First-principles data

Al$_3$Ni$_2$ (P$\bar{3}$m1, no. 164), iodine trapped by the aluminum vacancy, most favorable of the nonequivalent Al sites, I surrounded by 5 Ni and 6 Al atoms / r2SCAN meta-GGA / I LVM energy (lowest of 3 modes, fixed host): 16 meV / ħω_2 of I in the frozen host (ω$_1$ ≤ ω$_2$ ≤ ω$_3$): 16 meV / highest vibrational mode energy ħω of I (host atoms fixed): 21 meV
W (Pm$\bar{3}$n, no. 223), I diffusing interstitially, highest TS for 3D diffusion, I coordination: 10 W, off-lattice host W / r2SCAN meta-GGA / lower local-mode energy ħω_⊥ of iodine transverse to the path (frozen host): 26 meV / higher I vibrational frequency ħω normal to the jump path in a rigid host lattice: 44 meV